Task: estimate the ωB97M-V//ωB97X-D3(BJ) result for the formation of PtH(CH3)2(PH2) from Pt(CH3)2 and PH3 by gas-phase oxidative addition.
Answer: Eckart tunneling factor at the highest transition state (100 °C, triplet path) 1, Eckart tunneling factor at the highest transition state (200 °C, triplet path) 1, Eckart tunneling factor at the highest transition state (300 °C, triplet path) 1 and Eckart tunneling factor at the highest transition state (400 °C, triplet path) 1

Task: estimate the ωB97M-V//ωB97X-D3(BJ) result for the gas-phase protolysis TiCpCl3 + HBr → TiCpBrCl2 + HCl.
Answer: Eckart tunneling factor at the highest transition state (100 °C) 1.1, Eckart tunneling factor at the highest transition state (200 °C) 1, Eckart tunneling factor at the highest transition state (300 °C) 1 and Eckart tunneling factor at the highest transition state (400 °C) 1

Task: estimate the ωB97M-V//ωB97X-D3(BJ) result for the gas-phase ligand exchange Rh(Me-amd)(CO)2 + AlCl3 → RhCl(CO)2 + Al(Me-amd)Cl2 (Me-amd: N,N'-dimethylacetamidinate).
Answer: Eckart tunneling factor at the highest transition state (100 °C) 1, Eckart tunneling factor at the highest transition state (200 °C) 1, Eckart tunneling factor at the highest transition state (300 °C) 1 and Eckart tunneling factor at the highest transition state (400 °C) 1

Task: estimate the ωB97M-V//ωB97X-D3(BJ) result for the gas-phase ligand exchange Zr(N(CH3)2)4 + BH3 → ZrH(N(CH3)2)3 + BH2N(CH3)2.
Answer: Eckart tunneling factor at the highest transition state (100 °C) 1, Eckart tunneling factor at the highest transition state (200 °C) 1, Eckart tunneling factor at the highest transition state (300 °C) 1 and Eckart tunneling factor at the highest transition state (400 °C) 1

Q: What does ωB97M-V//ωB97X-D3(BJ) give for AlH(CH3)2 + (CH3)2NNH2 → Al(CH3N(CH3)NH)(CH3)2 + H2 (protonolysis, gas phase)?
A: The Eckart tunneling factor at the highest transition state (100 °C) is 0.66, the Eckart tunneling factor at the highest transition state (200 °C) is 0.69, the Eckart tunneling factor at the highest transition state (300 °C) is 0.71 and the Eckart tunneling factor at the highest transition state (400 °C) is 0.73.

Task: estimate the ωB97M-V//ωB97X-D3(BJ) result for the gas-phase formation of RhBrCl2 and BBr2Cl from RhCl3 and BBr3 via ligand exchange.
Answer: Eckart tunneling factor at the highest transition state (100 °C) 1, Eckart tunneling factor at the highest transition state (200 °C) 1, Eckart tunneling factor at the highest transition state (300 °C) 1 and Eckart tunneling factor at the highest transition state (400 °C) 1

Task: estimate the ωB97M-V//ωB97X-D3(BJ) result for the gas-phase protolysis ScCp2Cl + HCl → ScCpCl2 + CpH.
Answer: Eckart tunneling factor at the highest transition state (100 °C) 2, Eckart tunneling factor at the highest transition state (200 °C) 1.6, Eckart tunneling factor at the highest transition state (300 °C) 1.4 and Eckart tunneling factor at the highest transition state (400 °C) 1.3

Task: estimate the ωB97M-V//ωB97X-D3(BJ) result for the gas-phase ligand exchange WO2Cl2 + AlH(CH3)2 → WH(O)2Cl + Al(CH3)2Cl.
Answer: Eckart tunneling factor at the highest transition state (100 °C) 1, Eckart tunneling factor at the highest transition state (200 °C) 1, Eckart tunneling factor at the highest transition state (300 °C) 1 and Eckart tunneling factor at the highest transition state (400 °C) 1

Q: What does ωB97M-V//ωB97X-D3(BJ) give for the gas-phase protolysis RhCl3 + HBr → RhBrCl2 + HCl?
A: The Eckart tunneling factor at the highest transition state (100 °C) is 1, the Eckart tunneling factor at the highest transition state (200 °C) is 1, the Eckart tunneling factor at the highest transition state (300 °C) is 1 and the Eckart tunneling factor at the highest transition state (400 °C) is 1.

Q: What does ωB97M-V//ωB97X-D3(BJ) give for the homogeneous gas-phase protolytic reaction between TaBr2F3 and HF producing TaBrF4 and HBr?
A: The Eckart tunneling factor at the highest transition state (100 °C) is 1, the Eckart tunneling factor at the highest transition state (200 °C) is 1, the Eckart tunneling factor at the highest transition state (300 °C) is 1 and the Eckart tunneling factor at the highest transition state (400 °C) is 1.

Task: estimate the ωB97M-V//ωB97X-D3(BJ) result for the gas-phase protolysis NiCl2 + HBr → NiBrCl + HCl.
Answer: Eckart tunneling factor at the highest transition state (100 °C) 1, Eckart tunneling factor at the highest transition state (200 °C) 1, Eckart tunneling factor at the highest transition state (300 °C) 1 and Eckart tunneling factor at the highest transition state (400 °C) 1

Task: estimate the ωB97M-V//ωB97X-D3(BJ) result for the gas-phase oxidative addition Ru(dmbd)(CO)2 + H2S → RuH(dmbd)(SH)(CO)2 (dmbd: 2,3-dimethylbutadiene).
Answer: Eckart tunneling factor at the highest transition state (100 °C) 1, Eckart tunneling factor at the highest transition state (200 °C) 1, Eckart tunneling factor at the highest transition state (300 °C) 1 and Eckart tunneling factor at the highest transition state (400 °C) 1